PET-OMat-S (machine-learned potential) run on Y2ScZr3N6 (space group C2/m) (remark: without LO-TO splitting) finished: ω_max(Γ) = 547 cm-1